formula & system & theory & remark & result \\
\hline
Mg in place of one Ta atom 2.2 Å below the Ta(110) surface & - & BEEF-vdW on rescaled rev-vdW-DF2 geometries & the same calculation in rev-vdW-DF2 missed its lab check on pure metals; run without spin, though it may be magnetic & formation energy of substitutional Mg on the Ta site (referenced to the elemental solids) 1.35 eV; impurity segregation energy, E(this site) − E(same site type 4.6 Å deep) 0.27 eV \\
one ruthenium atom incorporated on the nickel sublattice of NiSi at 0.5 Å below the Ni/Si-terminated (111) face & lattice constants ordered b < a < c & r2SCAN+rVV10 on rescaled rev-vdW-DF2 geometries & the same calculation in rev-vdW-DF2 missed its lab check on pure metals & E$_{sub}$ (Ru from Ru(s), Ni to FM Ni(s)) 0.30 eV; impurity segregation energy, E(this site) − E(same site type 4.0 Å deep) 0.26 eV \\
substitutional Zn at the Ti site 4.0 Å below the Al-terminated Al$_{3}$Ti(110) surface & - & r2SCAN+rVV10 on rescaled rev-vdW-DF2 geometries & the same calculation in rev-vdW-DF2 missed its lab check on pure metals & formation energy of substitutional Zn on the Ti site (referenced to the elemental solids) 1.95 eV \\
O in place of one Pd atom in the top plane of the Pd(100) surface & O relaxes off the site & RPBE on rescaled rev-vdW-DF2 geometries & the same calculation in rev-vdW-DF2 missed its lab check on pure metals & substitution energy of O for Pd (O referenced to gas-phase H$_{2}$O minus H$_{2}$, Pd to solid Pd) 1.73 eV; impurity segregation energy, E(this site) − E(same site type 3.9 Å deep) -1.77 eV \\
Al/Sc-terminated Al$_{3}$Sc(111) with one Sc atom 2.6 Å below the surface replaced by In & off-site relaxation of In & r2SCAN+rVV10 on rescaled rev-vdW-DF2 geometries & the same calculation in rev-vdW-DF2 missed its lab check on pure metals & In-on-Sc defect formation energy E$_{f}$ (chemical potentials: gas-phase InH$_{3}$ − 3/2 H$_{2}$ for In, elemental solid for Sc) 0.89 eV; impurity segregation energy, E(this site) − E(same site type 4.9 Å deep) -0.71 eV \\
W substituting for one Mo atom at a depth of 4.4 Å in Mo(110) & - & rev-vdW-DF2 & this method missed its lab check on pure metals & formation energy of substitutional W on the Mo site (referenced to the elemental solids) 0.00 eV \\
P in place of one Al atom 4.3 Å below the Al/Rh-terminated RhAl(110) surface & - & r2SCAN+rVV10 on rescaled rev-vdW-DF2 geometries & the same calculation in rev-vdW-DF2 missed its lab check on pure metals & P-on-Al defect formation energy E$_{f}$ (chemical potentials: gas-phase PH$_{3}$ − 3/2 H$_{2}$ for P, elemental solid for Al) 2.14 eV \\
substitutional Ag at the Mo site 4.1 Å below the Si-terminated Mo$_{3}$Si(110) surface & - & BEEF-vdW on rescaled rev-vdW-DF2 geometries & the same calculation in rev-vdW-DF2 missed its lab check on pure metals & formation energy of substitutional Ag on the Mo site (referenced to the elemental solids) 2.90 eV \\
Cu in place of one Sc atom 4.8 Å below the Sc-terminated ScSi(010) surface & axes c < a < b, Cu relaxes off the site & rev-vdW-DF2 & this method missed its lab check on pure metals; run without spin, though it may be magnetic & formation energy of substitutional Cu on the Sc site (referenced to the elemental solids) 2.67 eV \\
O in place of one Si atom in the top plane of the Si-terminated C49-TiSi2(021) surface & axes a < c < b, O relaxes off the site & r2SCAN+rVV10 on rescaled rev-vdW-DF2 geometries & the same calculation in rev-vdW-DF2 missed its lab check on pure metals; the real surface would probably be partly covered by its own adatoms & substitution energy of O for Si (O referenced to gas-phase H$_{2}$O minus H$_{2}$, Si to solid Si) -1.24 eV; impurity segregation energy, E(this site) − E(same site type 5.4 Å deep) -2.81 eV \\
Hf in place of one Si atom 6.1 Å below the Si-terminated CoSi2(111) surface & - & BEEF-vdW on rescaled rev-vdW-DF2 geometries & the same calculation in rev-vdW-DF2 missed its lab check on pure metals; the thin clean slab is slightly more stable with its upper planes slid & formation energy of substitutional Hf on the Si site (referenced to the elemental solids) 0.45 eV \\
Si-terminated tetragonal WSi$_{2}$(112) with one W atom 3.1 Å below the surface replaced by Ag & - & r2SCAN+rVV10 on rescaled rev-vdW-DF2 geometries & the same calculation in rev-vdW-DF2 missed its lab check on pure metals & formation energy of substitutional Ag on the W site (referenced to the elemental solids) 2.98 eV; impurity segregation energy, E(this site) − E(same site type 5.1 Å deep) -0.59 eV \\
Pt on Ta's site in amorphous Ta4N5 & mean over sites & r²SCAN & not checked against measurements; a learned potential made the glass & ΔE$_{sub}$, reference: bulk Pt, bulk Ta 2.08 eV \\
one I atom replacing one Si atom 0.4 Å under the Si-terminated (10$\bar{1}$2) face of NbSi$_{2}$ & off-site relaxation of I & BEEF-vdW on rescaled rev-vdW-DF2 geometries & the same calculation in rev-vdW-DF2 missed its lab check on pure metals & energy to replace one silicon atom with iodine, referred to gaseous HI less half a molecule of H$_{2}$ and to solid silicon -1.18 eV; impurity segregation energy, E(this site) − E(same site type 4.1 Å deep) -4.55 eV \\
substitutional As at the Ni site 3.8 Å below the Si-terminated NiSi$_{2}$(111) surface & - & RPBE on rescaled rev-vdW-DF2 geometries & the same calculation in rev-vdW-DF2 missed its lab check on pure metals & As_Ni defect formation energy with chemical potentials from gas-phase AsH$_{3}$ minus 3/2 H$_{2}$ for As and the ferromagnetic elemental solid for Ni 3.62 eV \\
Al/Ni-terminated NiAl(110) with one Ni atom 4.2 Å below the surface replaced by Si & - & rev-vdW-DF2 & this method missed its lab check on pure metals & E$_{sub}$ (Si from Si(s), Ni to FM Ni(s)) 2.17 eV \\